Hg₃IrTm₄ (P4/mmm) | a learned potential, Reuss's bound at 300 K, on a structure that the potential relaxed and DFT didn't | MLFF Reuss bound on the bulk modulus at T = 300 K: 85.9 GPa